At the DFT (r2SCAN) level, the (31-1) surface of Hf2Cr2C3 (C2/m) shows a r²SCAN adsorption energy of H of -1.048 eV.
At the DFT (r2SCAN) level, the (001) surface of Ni3Sn2Sb (Cmcm) (slab: large) shows a r²SCAN adsorption energy of H of -0.478 eV.
According to DFT (r2SCAN), a (102)-oriented Cu3InTe4 surface (P-4m2, no. 115) has a r²SCAN adsorption energy of H of -0.30 eV.
At the DFT (r2SCAN) level, a (131)-oriented CeNiSi2 surface (Cmcm, no. 63) shows a r²SCAN adsorption energy of H of -0.30 eV, a DFT-r2SCAN CH3 adsorption energy of 0.37 eV and a r²SCAN adsorption energy difference ΔE_H − ΔE_CH3 of -0.66 eV.
According to DFT (r2SCAN), a (10-14)-oriented chromium diboride surface (R-3m, no. 166) (slab: large) has a r²SCAN adsorption energy of H of -0.672 eV.
According to DFT (r2SCAN), a (10-10)-oriented 6H-Ba3ZnRu2O9 surface has a r²SCAN adsorption energy of H of -0.837 eV, a DFT-r2SCAN CO adsorption energy of -0.26 eV and a r²SCAN adsorption energy difference ΔE_H − ΔE_CO of -0.58 eV.
According to DFT (r2SCAN), a (001)-oriented Ti5Hg3 surface (P4/mmm, no. 123) has a r²SCAN adsorption energy of H of -0.90 eV.
At the DFT (r2SCAN) level, a (100)-oriented Ca5Pd2 surface (C2/c, no. 15) shows a r²SCAN adsorption energy of H of -0.62 eV.
According to DFT (r2SCAN), the (11-21) surface of DyPtIn (P-62m) has a r²SCAN adsorption energy of H of -0.576 eV, a DFT-r2SCAN CO adsorption energy of -1.32 eV and a r²SCAN adsorption energy difference ΔE_H − ΔE_CO of 0.74 eV.
At the DFT (r2SCAN) level, the (10-1) surface of Nb3S5 (P1) shows a r²SCAN adsorption energy of H of -0.70 eV.
According to DFT (r2SCAN), a (110)-oriented Gd3Ni6Ga2 surface (Im-3m, no. 229) has a r²SCAN adsorption energy of H of -1.011 eV, a DFT-r2SCAN CO adsorption energy of -2.48 eV and a r²SCAN adsorption energy difference ΔE_H − ΔE_CO of 1.47 eV.
According to DFT (r2SCAN), a (010)-oriented Ba2Ru7O18 surface (P-1, no. 2) has a r²SCAN adsorption energy of H of -1.193 eV.
According to DFT (r2SCAN), a (001)-oriented Y2NiRh surface (Amm2, no. 38) has a r²SCAN adsorption energy of H of -0.80 eV, a DFT-r2SCAN CO adsorption energy of -2.329 eV and a r²SCAN adsorption energy difference ΔE_H − ΔE_CO of 1.53 eV.
At the DFT (r2SCAN) level, the (100) surface of rock-salt TiC (Fm-3m) shows a r²SCAN adsorption energy of H of -0.52 eV.
At the DFT (r2SCAN) level, the (001) surface of Mn5GeB2 (I4/mcm) shows a r²SCAN adsorption energy of H of -0.49 eV, a r²SCAN adsorption energy of N of -1.55 eV and a r²SCAN adsorption energy difference ΔE_H* − ΔE_N* of 1.06 eV.
At the DFT (r2SCAN) level, a (20-1)-oriented FeCr2Te4 surface (C2/m, no. 12) shows a r²SCAN adsorption energy of H of 0.51 eV, a DFT-r2SCAN OH adsorption energy of 0.035 eV and a r²SCAN adsorption energy difference ΔE_H − ΔE_OH of 0.47 eV.
According to DFT (r2SCAN), a (10-10)-oriented NiAs-type PtPb surface has a r²SCAN adsorption energy of H of -0.38 eV, a r²SCAN adsorption energy of S of -0.47 eV and a r²SCAN adsorption energy difference ΔE_H* − ΔE_S* of 0.09 eV.
At the DFT (r2SCAN) level, a (110)-oriented BaRu2O8 surface (C2/m, no. 12) shows a r²SCAN adsorption energy of H of -1.079 eV.
At the DFT (r2SCAN) level, the (001) surface of TiMoN2 (Pmmn) shows a r²SCAN adsorption energy of H of -0.64 eV, a r²SCAN adsorption energy of N of -0.92 eV and a r²SCAN adsorption energy difference ΔE_H* − ΔE_N* of 0.275 eV.
According to DFT (r2SCAN), a (010)-oriented Cd7In5 surface (C2/m, no. 12) has a r²SCAN adsorption energy of H of 0.47 eV, a r²SCAN adsorption energy of O of 0.37 eV and a r²SCAN adsorption energy difference ΔE_H* − ΔE_O* of 0.10 eV.
According to DFT (r2SCAN), a (0001)-oriented TbCu2Al3 surface (P6/mmm, no. 191) (slab: large) has a r²SCAN adsorption energy of H of -0.727 eV.
According to DFT (r2SCAN), the (111) surface of TiGaAl2 (P4/mmm) (slab: large) has a r²SCAN adsorption energy of H of -0.27 eV, a DFT-r2SCAN OH adsorption energy of -1.131 eV and a r²SCAN adsorption energy difference ΔE_H − ΔE_OH of 0.86 eV.
According to DFT (r2SCAN), the (0001) surface of Co2Ir3 (R-3m) has a r²SCAN adsorption energy of H of -0.349 eV.
At the DFT (r2SCAN) level, a (0001)-oriented SrCu4As2 surface (R-3m, no. 166) shows a r²SCAN adsorption energy of H of -0.86 eV, a DFT-r2SCAN CH3 adsorption energy of -0.20 eV and a r²SCAN adsorption energy difference ΔE_H − ΔE_CH3 of -0.66 eV.
According to DFT (r2SCAN), a (112)-oriented Rh3Pt surface (I4/mmm, no. 139) has a r²SCAN adsorption energy of H of -0.629 eV, a DFT-r2SCAN CO adsorption energy of -2.11 eV and a r²SCAN adsorption energy difference ΔE_H − ΔE_CO of 1.48 eV.
According to DFT (r2SCAN), a (101)-oriented Ta6V3Ni3C2 surface (Imm2, no. 44) has a r²SCAN adsorption energy of H of -1.223 eV.
At the DFT (r2SCAN) level, ZrTaSi (Pnma, no. 62) shows a r²SCAN adsorption energy of H of -1.41 eV.
According to DFT (r2SCAN), the (2-21) surface of CuNi9O10 (P-1) has a r²SCAN adsorption energy of H of 0.21 eV.
At the DFT (r2SCAN) level, a (010)-oriented Hf3Zn11 surface (Immm, no. 71) (slab: large) shows a r²SCAN adsorption energy of H of -0.84 eV, a r²SCAN adsorption energy of N of -2.12 eV and a r²SCAN adsorption energy difference ΔE_H* − ΔE_N* of 1.28 eV.
At the DFT (r2SCAN) level, a (114)-oriented Ni4SiB surface (Pnma, no. 62) shows a r²SCAN adsorption energy of H of -0.77 eV, a r²SCAN adsorption energy of N of -0.68 eV and a r²SCAN adsorption energy difference ΔE_H* − ΔE_N* of -0.085 eV.
At the DFT (r2SCAN) level, a (001)-oriented Mn2Pd3 surface (I4/mmm, no. 139) shows a r²SCAN adsorption energy of H of -0.27 eV, a r²SCAN adsorption energy of S of -1.518 eV and a r²SCAN adsorption energy difference ΔE_H* − ΔE_S* of 1.25 eV.
At the DFT (r2SCAN) level, the (31-1) surface of TaCo2B2 (C2/m) (slab: large) shows a r²SCAN adsorption energy of H of -0.61 eV, a DFT-r2SCAN CH3 adsorption energy of -0.13 eV and a r²SCAN adsorption energy difference ΔE_H − ΔE_CH3 of -0.48 eV.